Computed values

3C-silicon carbide, Cl_C center, 3C polytype, charge +2, spin 1/2, about Td symmetry, nucleus: Si with 3 C at 1.82 Å and 1 Cl at 2.31 Å, with the most spin, mean of 4 alike by HSE06 hybrid DFT (remark: the cell is far too small for this state; the isotropic part lacks core polarization) -> ²⁹Si isotropic hyperfine coupling constant -13.9 MHz, silicon-29 dipolar hyperfine coupling constant (A∥ − A_iso)/2 -6.92 MHz